Calculated properties

Calculations on Ta on Ga's site in zinc-blende GaAs (F-43m) (charge +1, spin 1/2, about D2d symmetry, nucleus: As with 4 Ga at 2.44 to 2.46 Å, 6.2 Å from the atom with the most spin, mean of 8 alike) with DD-PBE0 on HSE06 geometries yield a ⁷⁵As nuclear quadrupole coupling constant of 8.59 MHz and a spin density integrated over the atom's Voronoi cell of 0.003 electrons.

Calculations on a substitutional arsenic atom paired with the carbon self-interstitial (As_C–C_i) in carbon (Fd-3m, #227) (charge 0, spin 1/2, about Cs symmetry, nucleus: As with 5 C at 1.79 to 2.01 Å, part of the defect, 2.41 Å from the atom with the most spin) with DD-PBE0 on HSE06 geometries (remark: its atoms moved far from the named sites) yield a ⁷⁵As nuclear quadrupole coupling constant of -36.8 MHz and a spin density integrated over the atom's Voronoi cell of 0.004 electrons.

With PBEsol on HSE06 geometries, we obtain for an arsenic atom occupying a nitrogen lattice site paired with a lithium atom occupying a gallium lattice site (As_N–Li_Ga) in wurtzite gallium nitride (P6_3mc, #186) (charge -1, spin 1/2, about C3v symmetry, nucleus: As with 3 Ga at 2.30 Å and 1 Li at 2.39 Å, part of the defect and with the most spin) a ⁷⁵As nuclear quadrupole coupling constant of 148 MHz and a spin density integrated over the atom's Voronoi cell of 0.385 electrons.